one-shot HSE06 on r²SCAN+rVV10 orbitals and geometries gives a freestanding (111)-oriented cubic Fm-3m ZrO$_{2}$ thin film with a thickness of 5 cation layers (at -1.5% biaxial strain, bare, held to its symmetry) (remark: not checked against measurements) a parent-crystal energy at the film's strain, referenced to the bulk monoclinic P21/c phase at zero strain of 184.9 meV per cation.

r²SCAN on r²SCAN+rVV10 geometries predicts that a free-standing (001) film of 6 cation layers cut from polar orthorhombic (Pca21) HfO2 (polar axis c, at +3% biaxial strain, bare, faces named by its polarization as cut) (remark: not checked against measurements) has a parent-crystal energy at the film's strain, referenced to the bulk monoclinic P21/c phase at zero strain of 132.0 meV per cation.

r²SCAN+rVV10 gives a free-standing Hf$_{0.5}$Zr$_{0.5}$O$_{2}$ slab (parent phase: polar orthorhombic Pca21, orientation: (100), cation layers: 6) (pristine surfaces, applied biaxial strain +1.5%, c-axis polarization, Hf and Zr occupying alternate cation planes) (remark: not checked against measurements) a parent-crystal energy at the film's strain, referenced to the bulk monoclinic P21/c phase at zero strain of 59.6 meV per cation.